- TaNbN [P1]: RPBE (remark: doubtful: it includes the strain energy of another functional's geometry) excess enthalpy over a mechanical mixture of P-31m Nb2N and P-31m Ta2N -5.034 meV per atom
- Nb2Ta4N3 [C2/m]: r2SCAN+rVV10 (remark: doubtful: it includes the strain energy of another functional's geometry) excess enthalpy over a mechanical mixture of P-31m Nb2N and P-31m Ta2N -3.347 meV per atom